With diffusion Monte Carlo on cohesion (with LDA's fixed nodes, against r²SCAN+rVV10), we obtain for Ca3Mg2As2Te2 (R-3m) a correction by diffusion Monte Carlo to the cohesive energy of -0.17 eV per atom.

With diffusion Monte Carlo on cohesion (with LDA's fixed nodes, against r²SCAN+rVV10), we obtain for B4As3S4 (P-3) a correction by diffusion Monte Carlo to the cohesive energy of -0.20 eV per atom.